DFT results

Calculations on Y3Mg3Pd2Au in P-62m with DFT-r2SCAN yield an unscreened intraband plasma energy of 3.61 eV, a smallest principal value of unscreened ħω_p of 2.70 eV, an energy of the lowest plasmon mode of 11.15 eV, a LSPR quality factor −ε′/ε″ (λ = 633 nm) of 0.52, a total solar absorptance of an opaque surface of 35 % and a fraction of daylight transmitted by a 10-nm-thick film of 31 %.
Calculations on LaNi$_{4}$P$_{2}$ in P4$_{2}$/mnm with DFT-r2SCAN yield a width of the hyperbolic frequency range of 0.00 eV and a mean imaginary part of the interband dielectric function from 800 to 2500 nm of 35.
Calculations on BaPdZn2 in Cmcm with DFT-r2SCAN yield a reflectance at 450 nm of 45 %, a reflectance at 550 nm of 57 %, a reflectance at 633 nm of 61 % and a reflectance at 650 nm of 62 %.
Calculations on NpNF in Pmmn with DFT-r2SCAN yield a magnetic moment of 1.0 μB per atom.
With DFT-r2SCAN, we obtain for PtAgAu$_{4}$ in Cmmm a silver electric field gradient (V$_{zz}$) of 2.49 ×10²¹ V/m² and a silver electric field gradient (EFG) asymmetry parameter of 0.25.
Calculations on Cu2Co3O8 in P-1 with r2SCAN+U yield an average Bader volume per Cu atom of 7.9 Å^3, an average Bader volume per Co atom of 6.9 Å^3 and an average Bader volume per O atom of 10.1 Å^3.
With DFT-r2SCAN, we obtain for HfP$_{2}$S$_{6}$ in P4$_{2}$/m an average Bader volume per Hf atom of 12.6 Å^3, an average Bader volume per P atom of 10.7 Å^3 and an average Bader volume per S atom of 29.4 Å^3.
With DFT-r2SCAN, we obtain for Sc5CP2 in Pbam a carbon electric field gradient (V$_{zz}$) of 1.87 ×10²¹ V/m², a carbon electric field gradient (EFG) asymmetry parameter of 0.40, a phosphorus electric field gradient (V$_{zz}$) of -2.79 ×10²¹ V/m² and a phosphorus electric field gradient (EFG) asymmetry parameter of 0.84.
With DFT-r2SCAN, we obtain for Ba$_{2}$AlSn$_{2}$ in Ibam an ε$_{2}$ at 3 eV excluding the intraband (Drude) term of 13 and an ε$_{2}$ at 5 eV excluding the intraband (Drude) term of 6.5.
With DFT-r2SCAN, we obtain for Sc2CoGa2 in C2/m an elastic stiffness C46 of 10.1 GPa.
Calculations on Fe$_{2}$Co$_{3}$ in R-3m with DFT-r2SCAN yield an atomic volume of 11 Å³/atom.
Calculations on Sc$_{8}$Hf$_{2}$Zr in C2/m with DFT-r2SCAN yield a bulk resistivity times mean free path along the axis where the product is largest of 39.9 ×10⁻¹⁶ Ω m².
With DFT-r2SCAN, we obtain for NaPuO$_{4}$ in P2$_{1}$/c an E_above_hull of 37 meV atom⁻¹, a cohesive energy (E$_{coh}$) of 4.96 eV/atom, a crystallographic density D$_{x}$ of 6.34 g cm⁻³ and an energy of formation including the spin-orbit interaction of -2.423 eV/atom.
With DFT-r2SCAN, we obtain for FeRh$_{4}$Zn$_{2}$Ga in P4/mmm a shear modulus of 93.7 GPa, a modulus of elasticity of 244 GPa, a Poisson's ratio (μ) of 0.30, a crystallographic density D$_{x}$ of 10.4 g cm⁻³, an incompressibility K of 208 GPa and a universal elastic anisotropy index of 0.33.
With DFT-r2SCAN, we obtain for CaRh$_{2}$Ga$_{2}$ in P4/mbm an ε$_{2}$ at 3 eV excluding the intraband (Drude) term of 12 and an ε$_{2}$ at 5 eV excluding the intraband (Drude) term of 9.0.
With r2SCAN+U+rVV10, we obtain for Tl$_{2}$VBr$_{4}$F$_{2}$ in I4/mmm a magnetic moment of 0.0 μB per atom.
With DFT-r2SCAN, we obtain for Sr$_{3}$Au$_{4}$Zn$_{2}$Al$_{2}$ in P-3m1 a D(E$_{F}$) with spin-orbit interaction of 0.52 per eV per atom.
Calculations on Rb$_{2}$SmTbO$_{4}$ in P2/m with DFT-r2SCAN yield a m$_{e}$* of 0.62 m_0.
Calculations on LaRhSi in P4/nmm with DFT-r2SCAN yield a L* value of 73, an a* coordinate in CIELAB color space of 0.00, a CIE b* of -2 and a C* of 2.
With DFT-r2SCAN, we obtain for Sr$_{2}$PdZnN in P2$_{1}$/m a reflectance at 450 nm of 36 %, a reflectance at 550 nm of 37 %, a reflectance at 633 nm of 34 % and a reflectance at 650 nm of 34 %.
Calculations on Y$_{3}$Zn$_{4}$Si$_{4}$ in Immm with DFT-r2SCAN yield an average Bader volume per Y atom of 16.0 Å^3, an average Bader volume per Zn atom of 16.7 Å^3 and an average Bader volume per Si atom of 21.6 Å^3.
Calculations on Pt$_{2}$ZrAl in Pnma with DFT-r2SCAN yield a reflectance at 450 nm of 50 %, a reflectance at 550 nm of 51 %, a reflectance at 633 nm of 53 % and a reflectance at 650 nm of 53 %.
Calculations on Ti$_{2}$Pt$_{8}$Si in Immm with DFT-r2SCAN yield a Ti 3d PDOS at E$_{F}$ (states/eV/Ti atom) of 0.23, a Pt 5d PDOS at E$_{F}$ (states/eV/Pt atom) of 0.18 and a Si 3p PDOS at E$_{F}$ (states/eV/Si atom) of 0.082.
With r2SCAN+U+rVV10, we obtain for Rb$_{3}$MoO$_{4}$ in Pmn2$_{1}$ an energy separation to the next valence band of the same spin of 0.00 eV.